Calculated properties

When cesium sodium yttrium chloride (CsNa2YCl6) (R3) is calculated with r²SCAN, the atomic volume is 29.6 A^3/atom.